Calculated properties

With PBE0-D3(BJ)//ωB97X-D3(BJ), we obtain for the gas-phase DEA reaction CHFI2 + e⁻ → CFI2 + H⁻ (remark: not checked against measurements) a thermochemical onset at 0 K of 3.25 eV. With r2SCAN-D4//ωB97X-D3(BJ), we obtain for the process MnOBr(g) + e⁻ → MnBr(g) + O⁺(g) + 2e⁻ (remark: not checked against measurements) a thermochemical onset at 0 K of 17.94 eV. Calculations on dissociative electron attachment to gas-phase ZrCl(NH2) yielding Zr(NH2)⁻ + Cl with r2SCAN-D4//ωB97X-D3(BJ) (remark: not checked against measurements; a ground state's spin is unsure) yield a thermochemical onset at 0 K of 4.83 eV. Calculations on the gas-phase dissociative ionization e⁻ + GaH(OiPr) → GaH + OiPr⁺ (rearranged) + 2 e⁻ with B2GP-PLYP-D3(BJ)//ωB97X-D3(BJ) (remark: not checked against measurements) yield a thermochemical onset at 0 K of 8.10 eV. Calculations on the gas-phase ion-pair formation e⁻ + TeCl(SMe) → TeCl⁻ + SMe⁺ + e⁻ with ωB97M-V//ωB97X-D3(BJ) (remark: not checked against measurements) yield a thermochemical onset at 0 K of 9.05 eV. Calculations on ion-pair production in the gas phase (e + LaCl2(NCO) → LaCl2⁺ + NCO⁻ + e) with B2GP-PLYP-D3(BJ)//ωB97X-D3(BJ) (remark: not checked against measurements) yield a thermochemical onset at 0 K of 7.66 eV. Calculations on I⁻ formation from gas-phase AsI by electron attachment with loss of atomic As with ωB97M-V//ωB97X-D3(BJ) (remark: not checked against measurements) yield a thermochemical onset at 0 K of -0.93 eV. Calculations on the gas-phase dissociative ionization e⁻ + TaCl4(OSiH3) → TaCl4 + SiH3O⁺ (rearranged) + 2 e⁻ with PBE0-D3(BJ)//ωB97X-D3(BJ) (remark: not checked against measurements) yield a thermochemical onset at 0 K of 10.89 eV. Calculations on the gas-phase ion-pair formation e⁻ + TMDSO → (CH3)2SiHOSiH(CH2)CH3⁺ (rearranged) + H⁻ + e⁻ (parent molecule: 1,1,3,3-tetramethyldisiloxane) with r2SCAN-D4//ωB97X-D3(BJ) (remark: not checked against measurements) yield a thermochemical onset at 0 K of 9.07 eV. With PBE0-D3(BJ)//ωB97X-D3(BJ), we obtain for the gas-phase dissociative ionization e⁻ + Se(NH2)(OiPr) → Se(NH2)⁺ + OiPr + 2 e⁻ (remark: not checked against measurements) a thermochemical onset at 0 K of 10.76 eV. With CCSD(T)//ωB97X-D3(BJ), we obtain for the gas-phase dissociative electron attachment e⁻ + CCl2Br → CClBr⁻ + Cl (remark: not checked against measurements) a thermochemical onset at 0 K of 1.05 eV. Calculations on the gas-phase DEA channel InH2(NiPr2) + e⁻ → InH2 + NiPr2⁻ with ωB97M-V//ωB97X-D3(BJ) (remark: not checked against measurements) yield a thermochemical onset at 0 K of 1.94 eV. Calculations on the reaction TaO2(g) + e⁻ → TaO⁺(g) + O(g) + 2e⁻ with CCSD(T)//ωB97X-D3(BJ) (remark: not checked against measurements) yield a thermochemical onset at 0 K of 14.65 eV. Calculations on the gas-phase dissociative ionization e⁻ + TiCl3(NEtMe) → TiCl2(NEtMe)⁺ (rearranged) + Cl + 2 e⁻ with PBE0-D3(BJ)//ωB97X-D3(BJ) (remark: not checked against measurements) yield a thermochemical onset at 0 K of 11.41 eV. With CCSD(T)//ωB97X-D3(BJ), we obtain for the reaction SiF2(SH)(g) + e⁻ → SiF2⁺(g) + SH(g) + 2e⁻ (remark: not checked against measurements) a thermochemical onset at 0 K of 12.48 eV. Calculations on the gas-phase dissociative electron attachment e⁻ + Zr(NMe2)(OH)2 → Zr(OH)2⁻ + NMe2 with CCSD(T)//ωB97X-D3(BJ) (remark: not checked against measurements) yield a thermochemical onset at 0 K of 3.44 eV. With CCSD(T)//ωB97X-D3(BJ), we obtain for the gas-phase dissociative electron attachment e⁻ + HfCpF2 → HfF2 + Cp⁻ (remark: not checked against measurements; the spin-orbit correction may lower a closed shell slightly too much) a thermochemical onset at 0 K of 2.38 eV. With B2GP-PLYP-D3(BJ)//ωB97X-D3(BJ), we obtain for dissociative electron attachment to gas-phase NbO2 yielding NbO⁻ + O (remark: not checked against measurements; spin-contaminated) a thermochemical onset at 0 K of 5.71 eV. With r2SCAN-D4//ωB97X-D3(BJ), we obtain for the process WF2Cl2(g) + e⁻ → WF2Cl(g) + Cl⁺(g) + 2e⁻ (remark: not checked against measurements) a thermochemical onset at 0 K of 16.90 eV. With ωB97M-V//ωB97X-D3(BJ), we obtain for the gas-phase DEA reaction GeCl3(NCO) + e⁻ → GeCl2(NCO) + Cl⁻ (remark: not checked against measurements) a thermochemical onset at 0 K of 0.26 eV. Calculations on the gas-phase ion-pair formation e⁻ + TiCpMe3 → TiMe3⁺ + Cp⁻ + e⁻ with ωB97M-V//ωB97X-D3(BJ) (remark: not checked against measurements) yield a thermochemical onset at 0 K of 8.86 eV. Calculations on the gas-phase dissociative electron attachment e⁻ + SiCl(NMe2) → SiCl + NMe2⁻ with PBE0-D3(BJ)//ωB97X-D3(BJ) (remark: not checked against measurements) yield a thermochemical onset at 0 K of 3.50 eV. Calculations on the process MoH2F(g) + e⁻ → MoHF(g) + H⁺(g) + 2e⁻ with CCSD(T)//ωB97X-D3(BJ) (remark: not checked against measurements) yield a thermochemical onset at 0 K of 16.16 eV. Calculations on the gas-phase dissociative ionization e⁻ + CuCp(NCMe) → CuCp + MeCN⁺ + 2 e⁻ (NCMe: acetonitrile) with B2GP-PLYP-D3(BJ)//ωB97X-D3(BJ) (remark: not checked against measurements) yield a thermochemical onset at 0 K of 13.69 eV.